First-principles data

Crystal, Symmetry, System, Theory, Remark, Result
wurtzite ZnO, #186, "P substitutional on O (P_O), net magnetization 0 μB (q = +1), 1 μB (q = 0)", DD-r2SCAN, one charge is never the lowest (negative U), (1+/0) CTL above the VBM 1.53 eV; (1+/0) CTL below the CBM 1.82 eV
the aqueous cleavage of the Si-Ge bond of SiH2(OH)-Ge(SiH3)3 (a cluster model of SiGe) by F⁻, -, "3 further explicit waters, etchant at 1 mol/L, associative path", LC-ωPBE-D3(BJ)/SMD//B3LYP-D4, this method missed its lab check, "ΔG of the reactant complex vs. separated reactants (25 °C) 23.1 kJ/mol; ΔG_TS1 relative to the sum of the isolated reactants (Si–F bond making, T = 25 °C) 42.5 kJ/mol; second-intermediate free energy referenced to the free reactants (bond broken, entering group bonded to the centre, 25 °C) 21.8 kJ/mol; Gibbs free energy of TS3 (H transfer) relative to the separated reactants at 25 °C 38.0 kJ/mol; Gibbs free energy of the product complex relative to the separated reactants at 25 °C -23.5 kJ/mol"
H2O2* → OOH* + H* on acac-precovered Ir(111) (3.1 acac/nm²), -, "1.61 nm² cell, acac: acetylacetonate", r2SCAN+rVV10//rev-vdW-DF2, the same calculation in rev-vdW-DF2 missed its lab check on clean surfaces' barriers; the layer has a lower arrangement that the search missed; the search may have missed a lower arrangement of the layer, activation energy from the adsorbed reactant 0.43 eV
HfSiO4, I41/amd, "Y on Hf's site next to a vacancy of O, in its lowest form at each charge", DD-r2SCAN, not checked against measurements, (1+/1-) CTL above the VBM 4.40 eV; pressure coefficient of ε(+1/-1) − EV -10 meV/GPa; pressure coefficient of the depth of the (+1/-1) charge transition level below the conduction band edge 34 meV/GPa
the gas-phase protolysis Al(CH3CH(CH3)O)(CH3O)(CH3) + CH3OH → Al(CH3CH(CH3)O)(CH3O)2 + CH4, -, -, ωB97X-D3(BJ), -, "interatomic distance R(Al-O) of the newly created bond in the first product 1.69 angstrom; Mayer bond index for the Al-O bond formed in the first product 1.18; Hirshfeld charge q(Al) in the first product 0.69 e; d(H–C) of the new bond in the second product 1.10 angstrom; H-C Mayer BO (bond formed, product 2) 1.00"
SiH3SiH2 adsorbate on the Si termination of HfSi(210) (axis convention b < c < a), -, -, rev-vdW-DF2, an adsorbate has partly split, adsorption-induced work function change at a coverage of one adsorbate per 1.07 nm² 0.16 eV
a-InGaZnO (In:Ga:Zn = 2:1:2), -, "In atom (bonded to 5 O; 3.41 Å from the defect) at an O vacancy (charge 0; the missing O was bonded to 2 Ga and 1 Zn; nearest metals Ga at 1.3 Å, Zn at 1.9 Å, Ga at 2.7 Å, Zn at 2.8 Å and In at 3.4 Å)", LAK on r2SCAN geometries, "such values missed their lab check, which had only other elements; a learned potential made the glass; includes a lasting rearrangement of the glass", ¹¹⁵In C_Q 126 MHz
clean β-Ga2O3(010) surface, -, "etch step *GaF + HF(g) → *GaF-F + H (on 1 O), where F is shared with Ga (HF splitting its H-F bond; once the site has reacted with 1 HF), periodic slab with a lateral area of 1.37 nm²", r2SCAN+rVV10, "the molecule first splits at other atoms; the saddle covers only a later part of the step; the surface is metastable, as it has a lower form", zero-point correction to the activation barrier (from the start of the path) -0.04 eV; transition-state ZPVE relative to that of the separated reactants 0.06 eV
amorphous In-Ga oxide (In:Ga = 1:5), -, "O atom (bonded to 1 In and 2 Ga; 2.68 Å from the defect) at an O vacancy (charge +2; the missing O was bonded to 1 In and 2 Ga; nearest metals Ga at 2.4 Å, Ga at 2.6 Å, In at 2.6 Å, In at 3.0 Å and Ga at 3.1 Å)", r2SCAN, such values missed their lab check; a learned potential made the glass; includes a lasting rearrangement of the glass, ¹⁷O C_Q 5.53 MHz; EFG asymmetry parameter η 0.45
baddeleyite (ZrO2), -, "vanadium substitutional on Zr, charge +2, spin 1/2, about C1 symmetry, nucleus: V with 6 O at 1.71 to 2.35 Å, part of the defect, 2.86 Å from the atom with the most spin", HSE06, "not checked against measurements; a lower, rearranged state exists", ⁵¹V nuclear quadrupole coupling constant (NQCC) -4.37 MHz; EFG asymmetry parameter η 0.44
TaN, #189, "He at an interstitial site (He_i), additional low-energy He_i geometry, neighbours Ta ×1 and N ×3, nearest pristine-lattice Ta site at 1.57 Å", r2SCAN, -, "ħω_min of the three He normal modes (frozen host) 51 meV; He vibrational energy ħω (middle of three modes, frozen host lattice) 121 meV; highest He vibrational frequency ħω in the rigid-lattice approximation 179 meV"
gas-phase ligand exchange AlF3 + Al(N(CH3)2)3 → Al(N(CH3)2)F2 + Al(N(CH3)2)2F, -, -, ωB97M-V//ωB97X-D3(BJ), not checked against measurements, "reaction enthalpy ΔHr (298 K) -25.2 kJ/mol; ΔG_rxn (100 °C, 1 bar) -35.6 kJ/mol; ΔG_rxn (200 °C, 1 bar) -38.3 kJ/mol; ΔG_rxn (300 °C, 1 bar) -41.1 kJ/mol; ΔG_rxn (400 °C, 1 bar) -43.8 kJ/mol"
amorphous gallium zinc oxide with an atomic Ga:Zn ratio of 1:5, -, "Zn atom (bonded to 3 O and 1 H; to 4 O without the defect; 1.89 Å from the defect) at an O vacancy holding one H (charge +1; as H on metal; the missing O was bonded to 2 Ga and 1 Zn; nearest metals Ga at 1.7 Å, Zn at 2.0 Å, Ga at 2.9 Å, Zn at 3.1 Å and Ga at 3.4 Å)", r2SCAN, "not checked against measurements; a learned potential made the glass; without the cell's charged background, about 0.2 eV higher per unit of positive charge; with the core hole its sign may differ", initial-state chemical shift of the Zn 1s binding energy from its mean in the defect-free film 0.90 eV; initial-state ΔBE(Zn 1s) vs. the same atom without the defect 0.70 eV
a-InGaZnO (In:Ga:Zn = 5:1:6), -, "O atom (bonded to 2 In and 2 Zn; 3.59 Å from the defect) at interstitial H (charge +1; as a hydroxyl; nearest metals Zn at 2.4 Å, Ga at 2.6 Å, Zn at 2.6 Å, Zn at 2.7 Å and In at 2.8 Å)", r2SCAN, "not checked against measurements; a learned potential made the glass; without the cell's charged background, about 0.2 eV higher per unit of positive charge; with the core hole its sign may differ", initial-state chemical shift of the O 1s binding energy from its mean in the defect-free film -0.13 eV; initial-state ΔBE(O 1s) vs. the same atom without the defect 0.00 eV
MoO2I2 adsorbed on Mo(110) with a precoverage of 3.6 C2H5 nm⁻², -, simulation cell of 1.12 nm² in the surface plane, optB88-vdW//rev-vdW-DF2, the same calculation in rev-vdW-DF2 missed its lab check on clean surfaces; it may split as it lands, adsorption energy relative to that on the clean surface (positive = destabilized) 0.88 eV
monoclinic HfO2, P21/c, "Mg on Hf's site next to Zr on Hf's site, charge 0, atom: Zr with 7 O at 2.04 to 2.27 Å, part of the defect", r2SCAN, -, ground-state q_Bader(Zr) 2.65 e
gaseous Mn(SiH3)(CO)4, -, name: tetracarbonyl(silyl)manganese, r2SCAN-D4//ωB97X-D3(BJ), not checked against measurements, vertical IE 8.87 eV; adiabatic ionization energy (AIE) including structural rearrangement of the cation 7.96 eV; EA (adiabatic) 2.86 eV; vertical photodetachment energy of the anion 3.15 eV
clean GaP(110), -, "reaction H2O(g) → OH* + H* (dissociative adsorption; OH goes to the Ga atom and H to the P atom) at two bonded surface atoms (bare Ga and bare P), 1.25 nm² cell", r2SCAN+rVV10, not checked against measurements, pre-reaction adsorption energy (negative = energetically favorable) -1.10 eV; E(product) − E(separated reactants) -0.80 eV
AlH3(N(CH3)3) adsorbed on Al-terminated γ-TiAl(110) precovered with 8.8 Cl per nm², -, simulation cell of 1.37 nm² in the surface plane, optB88-vdW//rev-vdW-DF2, the same calculation in rev-vdW-DF2 missed its lab check on clean surfaces; the surface itself rearranges; the layer rearranges into a lower form than its reference; an adsorbed state may be short-lived; it may split as it lands; the layer has a lower arrangement that the search missed; the search may have missed a lower arrangement of the layer; may include a further rebuilding of the surface; the layer is metastable, adsorption energy ΔE_ads (exothermic negative) -2.07 eV
"SrZrO3 (perovskite, 8 f.u.) with 1 Sc-for-Zr and 1 Ta-for-Zr substitutions", -, "lowest-energy configuration found, zero stress, SG P-1, pseudocubic a ≤ b ≤ c, single-domain, 0 K, strain held fixed", LDA, the same calculation in r2SCAN+rVV10 missed its lab check, ⟨εs⟩ 34.1; static dielectric constant along a 34.8; b-axis static k value 34.4; c-axis static dielectric constant 33.2
extra Sn atom in OSG (SiCOH) with a methyl group on every Si, -, "ground-state site in each structural model, averaged over models", r2SCAN, not checked against measurements; the glass is a bond-switching model, (2+/1+) CTL above the VBM 1.60 eV; (1+/0) CTL above the VBM 2.40 eV
reaction Al(dmap)Cl2* → AlCl2* + dmap* on Al-terminated NiAl(100), -, dmap: 1-dimethylamino-2-propoxide, optB88-vdW//rev-vdW-DF2, "the same calculation in rev-vdW-DF2 missed its lab check; only an estimate, as no saddle converged; further bonds break past the saddle", "activation energy from the adsorbed reactant 1.43 eV; transition-state level on the energy profile, with the gas-phase reactant as zero -1.26 eV"
"NH2/NH-terminated β-Si3N4(10-10) (4.5 NH2/nm², 4.5 NH/nm²)", -, "etch step (*N)3SiF + HF(g) + NH3(g) → (*N)2SiF2 + *NH + NH3(g) (HF breaking the Si-N back bond, with NH3 as the proton's relay), periodic slab with a lateral area of 1.32 nm²", HSE06-D3(BJ)//r2SCAN+rVV10, r2SCAN+rVV10 missed its lab check on barriers, Ea (from the adsorbed state) 1.33 eV; energy of the transition state with respect to the infinitely separated reactants -0.08 eV; E(TS) − E(adsorbed products) 0.59 eV
fivefold-coordinated site on GaF3(01-12), -, "ligand transfer F* + SiHCl(CH3)2 → H* + SiFCl(CH3)2, which hands H to a top Ga atom (originally bonded to 5 F), lateral cell area of 2.01 nm²", transition-state theory on RPBE//r2SCAN+rVV10, r2SCAN+rVV10 missed its lab check on barriers; a lower path may exist, log10 of the reaction rate per free site (s⁻¹) from the gas at 1 Torr and 150 °C -16.8; log10 of the reaction rate per free site (s⁻¹) from the gas at 1 Torr and 250 °C -13.7; log10 of the reaction rate per free site (s⁻¹) from the gas at 1 Torr and 350 °C -11.6
HBr(ad) → Br(ad) + H(ad) on the Si-terminated tetragonal MoSi2(112) slab pre-dosed with 6.5 Br per nm², -, simulation cell of 1.24 nm² in the surface plane, RPBE//rev-vdW-DF2, the surface itself rearranges; the layer has a lower arrangement that the search missed, activation energy from the adsorbed reactant 1.00 eV
bare Cu(111) surface, -, "surface Cu atom (bonded to 9 Cu, and to Cl of the adsorbate; level with the adsorbate-free surface's top heavy atom; one of 6 alike) beside the adsorbed product of the step WCl4* → WCl3* + Cl* (earlier: WCl5 dissociates at its bond to Cl), adsorbate coverage of 1.14 per nm²", PBEsol ΔSCF on r2SCAN+rVV10 geometries, "its lab check passed, but had no case like this; the product may have lower forms", "Cu 2p3/2 BE (vs. EF, one-point calibration to experiment) 932.57 eV; Cu 2p3/2 core-level shift with respect to the substrate line -0.24 eV"
"amorphous Si2N2O with 1.7 NH2, 3.4 OH and 3.4 NH per nm²", -, "surface N atom (bonded to 2 Si, and to O of the adsorbate; 2.8 Å below the adsorbate-free surface's top heavy atom) beside adsorbed atomic O, coverage 0.85 per nm²", r2SCAN+rVV10, "one small patch, and a learned potential made the glass; the surface is metastable, as it has a lower form; a bond of the surface opens", shortest N–Si bond length 1.72 angstrom; largest bonded N–Si distance 1.77 angstrom; N–O bond length to the adsorbate 1.49 angstrom
Al2SiO5 in non-crystalline form, -, "one Ne atom, most stable site in a single supercell, center 2.62 Å from the nearest unperturbed host atom, shortest guest–host distance d(Ne–O) = 2.66 Å", r2SCAN on r2SCAN+rVV10 geometries, not checked against measurements; a learned potential made the glass, "E_sol (vs. free gas, < 0 if bound) 0.01 eV"
SiF3 on Ru/Si-terminated RuSi(110) (CsCl type) with 3.1 Cl/nm² precoverage, -, simulation cell of 0.97 nm² in the surface plane, rev-vdW-DF2, -, nearest surface Ru distance from adsorbate Si 2.39 angstrom; d_F–Si of the adsorbed species 1.61 angstrom
zinc-blende ZnSe, #216, "P substitutional on Zn (P_Zn), charge +1, defect conc. 1E20 cm-3, w/o free-carrier scattering", PBEsol (partly with r2SCAN force constants) + T-matrix and Boltzmann transport, "the same calculation in r2SCAN missed its lab check on dopants that give free carriers; from a small supercell, whose images affect the defect strongly", average defect scattering rate of 0.5 THz phonons from mass contrast alone 0.0054 ns⁻¹; average defect scattering rate of 1 THz phonons from mass contrast alone 0.12 ns⁻¹; average defect scattering rate of 1.5 THz phonons from mass contrast alone 1.1 ns⁻¹; average defect scattering rate of 2 THz phonons from mass contrast alone 8.0 ns⁻¹; average defect scattering rate of 3 THz phonons from mass contrast alone 27 ns⁻¹
ZrCl4 adsorbed on tetragonal SrTiO3(001) with a hydroxylated SrO termination carrying 3.3 OH shared between two Sr atoms and 3.3 lattice OH per square nanometre, -, "adsorbed without dissociation, 0.83/nm²", r2SCAN+rVV10, "the real surface's reconstruction is left out; the surface is metastable, as it has a lower form; a bond of the surface opens", "q_ads (Bader, net) -0.39 e; VL shift upon adsorption 2.42 eV"
HfCpCl3 adsorbed on Hf/N-terminated HfN(100), -, -, detailed balance with unit sticking on RPBE//rev-vdW-DF2, the same calculation in rev-vdW-DF2 missed its lab check on binding energies, log10 of the desorption rate constant in s⁻¹ at 200 °C 4.5; log10 of the desorption rate constant in s⁻¹ at 300 °C 7.0; log10 of the desorption rate constant in s⁻¹ at 400 °C 8.8